Q: What does LAK on r²SCAN geometries give for a Ga atom (bonded to 4 O; 3.42 Å from the defect) at interstitial H (charge -1; as a hydroxyl; nearest metals Ga at 2.5 Å, Ga at 2.7 Å, In at 2.7 Å, Ga at 3.3 Å and Zn at 3.3 Å) in low-density amorphous InGaZnO4 (5.24 g/cm³) (remark: such values missed their lab check; a learned potential made the glass; metals trap two of the electrons, and in HSE06 such forms are almost never as stable as charge +1; includes a lasting rearrangement of the glass)?
A: The ⁷¹Ga quadrupolar coupling constant C_Q is 14.9 MHz.